nickel phosphide (NiP2) (space group Pbca, orthorhombic) was studied in r2SCAN meta-GGA, where its energy of formation equals -0.44 eV per atom. In the lab, NiP2 (C2/c) shows a formation enthalpy of -30.9 kcal/mol (298 K).
Be4CuO4F (space group P3m1, trigonal) was studied in r²SCAN+U, where its calculated band gap equals 3.21 eV.
intermetallic BaCa8Pd (space group P-31m, trigonal) was studied in r2SCAN meta-GGA, where its calculated band gap equals 0.00 eV.
Within r2SCAN meta-GGA, MgCdS2 (space group P-4m2) is found to have a density of 3.48 g/cm³, an energy above competing phases of 17 meV/atom and a cohesive energy of 3.40 eV/atom.